Calculated properties

formula; symmetry; functional; density of states within about 0.2 eV of the Fermi level [states/eV per atom]
In2CuIrSn2; R-3m; DFT (LDA); 0.458